formula & space group & case & method & remark & result \\
\hline
iridium & Fm-3m, no. 225 & (100) biaxial tension, equal in-plane strains, zero out-of-plane normal stress & DFT-r2SCAN & past the first instability in r2SCAN & strain energy at 14% biaxial strain 698.8 meV per atom \\
elemental silicon & Fd-3m, no. 227 & ordered substitutional alloy with As occupying 1/32 of the Si sites, neutral Si31As supercell, space group I-43m, uniaxial tension along [111], all other stress components relaxed & DFT-r2SCAN & run without spin, though a magnetic state lies lower at the highest stress & strain energy at 1% tensile strain 1.0 meV per atom; strain energy at 2.5% tensile strain 6.1 meV per atom; strain energy at 5% tensile strain 25.0 meV per atom; strain energy at 7.5% tensile strain 56.1 meV per atom; strain energy at 10% tensile strain 98.0 meV per atom; strain energy at 12.5% tensile strain 147.9 meV per atom \\
cobalt disilicide & Fm-3m, no. 225 & fluorite structure, uniaxial compression along [110], other stress components relaxed & DFT-r2SCAN & - & stored elastic energy at 0.8% strain in compression 0.5 meV per atom; stored elastic energy at 2% strain in compression 3.2 meV per atom; stored elastic energy at 4% strain in compression 11.9 meV per atom \\
TiSi2 & Fddd & C54 structure, axes b < a < c, in tension along [101], other stresses relaxed & DFT-r2SCAN & - & strain energy at 15% tensile strain 175.4 meV per atom; strain energy at 15.7% tensile strain 187.9 meV per atom; strain energy at 16.2% tensile strain 198.9 meV per atom; strain energy at 16.9% tensile strain 210.6 meV per atom; strain energy at 17.5% tensile strain 221.8 meV per atom \\
aluminium & Fm-3m, no. 225 & shear plane (111), shear direction [-1-12], remaining stresses zero & DFT-r2SCAN & past the first instability in r2SCAN & energy increase ΔE relative to the unsheared crystal at 17.5% shear strain 62.4 meV per atom; energy increase ΔE relative to the unsheared crystal at 21% shear strain 86.1 meV per atom; energy increase ΔE relative to the unsheared crystal at 22.6% shear strain 97.3 meV per atom; energy increase ΔE relative to the unsheared crystal at 24.5% shear strain 110.4 meV per atom; energy increase ΔE relative to the unsheared crystal at 28% shear strain 134.3 meV per atom \\
indium monophosphide & F-43m, no. 216 & stretched along [111], otherwise unconstrained & DFT-r2SCAN & - & strain energy at 1% tensile strain 0.9 meV per atom; strain energy at 2.5% tensile strain 5.6 meV per atom; strain energy at 5% tensile strain 22.0 meV per atom; strain energy at 7.5% tensile strain 48.3 meV per atom; strain energy at 10% tensile strain 83.3 meV per atom; strain energy at 12.5% tensile strain 125.3 meV per atom \\
tungsten silicide & I4/mmm, no. 139 & C11b, uniaxial strain ⊥ (001), transverse lattice vectors fixed & DFT-r2SCAN & past the first instability in r2SCAN & strain energy at 12% tensile strain 239.3 meV per atom; strain energy at 15% tensile strain 336.8 meV per atom; strain energy at 18% tensile strain 436.2 meV per atom; strain energy at 21% tensile strain 533.1 meV per atom \\
trisilicon tetranitride & P63/m, no. 176 & beta-Si3N4 structure type, [2-1-10] compression test, cell otherwise relaxed & DFT-r2SCAN & the structure may change to another form before the highest stress & stored elastic energy at 16% strain in compression 256.3 meV per atom; stored elastic energy at 16.2% strain in compression 263.2 meV per atom; stored elastic energy at 16.5% strain in compression 270.7 meV per atom; stored elastic energy at 17% strain in compression 286.1 meV per atom; stored elastic energy at 17.5% strain in compression 301.7 meV per atom; stored elastic energy at 18% strain in compression 317.8 meV per atom \\